First-principles data

We ran r²SCAN on Al-doped Σ9 (114)[1-10] symmetric tilt grain boundary of fcc Cu (most open Cu substitutional site, solute coverage 1/1.08 nm⁻²) (remark: this method missed its lab check) and found that its segregation energy from a substitutional site in bulk Cu (negative if bound) is -0.09 eV.